According to PBEsol, ilmenite-type ZnSiO3 [R-3] has a density of 5.200 g/cm³, a mean distance to the nearest neighbour of 1.819 Å, a lattice constant a of 4.765 Å, a lattice constant c of 13.78 Å and a mean distance from the Zn site to its 6 nearest neighbours of 2.140 Å. In experiments on ZnSiO3 (R-3), the density is 5.253 g/cm³ (ilmenite, X-ray density, powder X-ray diffraction) and a = 4.746, c = 13.757 Å (ilmenite).
At the PBEsol level, Cu2InGaTe4 [I-4, #82] shows a density of 6.052 g/cm³, a mean distance to the nearest neighbour of 2.592 Å, a lattice constant a of 6.083 Å, a lattice constant c of 12.19 Å, a mean distance from In to its 4 nearest neighbours of 2.802 Å and a mean distance from Ga to its 4 nearest neighbours of 2.655 Å.